formula, space group, case, method, remark, surface energy [J/m²]
CsGe7P15, R3m, (11-20) surface, r²SCAN+rVV10, may be polar, 0.81
trigonal GaBeAsTe (01-11) surface, P3m1, -, r2SCAN, may be polar, 0.68
hexagonal AlInS3 (10-11) surface, P61, -, r2SCAN, -, 0.49
monoclinic Sn5CrZn5N12 (010) surface, Pc, no spin, r2SCAN, -, 1.66
monoclinic Ca2MgC3O9 (100) surface, Cc, -, r2SCAN, -, 0.81
YScO2(O2), Cm, (010) surface, r²SCAN+rVV10, -, 1.57
hexagonal Ga2Li (11-21) surface, P6222, -, r2SCAN, -, 0.45
tetragonal vanadyl molybdate (001) surface, P4/n, -, r2SCAN, -, 0.13